First-principles data

We ran DFT (PBEsol) on LiZnGe(210) (F-43m, #216) (same orientation, cut at a different position) and found that its surface formation energy is 0.75 J/m².
When CsCuZnTe2 (I-4m2, #119) is calculated with DFT (r2SCAN), the V/N is 30.1 Å3/atom.
When Li4Al2Ti5Nb4O25 (P1, #1) is calculated with HSEsol, the net spin moment is 0.00 Bohr magnetons per atom.
When Rb2Au3 (Immm, #71) is calculated with DFT (r2SCAN), the elastic shear modulus is 16 GPa and the Young's modulus E is 41 GPa.
When Li3Cd (Pm-3m) is calculated with DFT (r2SCAN), the V/N is 18.5 Å3/atom.
We ran r2SCAN+rVV10 on Li2InGa2Ge2As (P3m1, #156) and found that its formation energy per atom is -0.32 eV/atom.
We ran DFT (r2SCAN) on La3B15H2 (I4/mmm, #139) and found that its optical transmission window width above the lowest-energy plasmon is 0.00 eV, its spectral bandwidth of optical hyperbolicity is 0.00 eV, its CIE 1976 a,b chroma is 14, its L* colour parameter is 53, its a* is -10 and its CIE b* is -9.
We ran DFT (r2SCAN) on YFe3IrAs12 (R-3, #148) and found that its density is 7.73 g cm⁻³ and its cohesive energy (E_coh) is 3.89 eV/atom.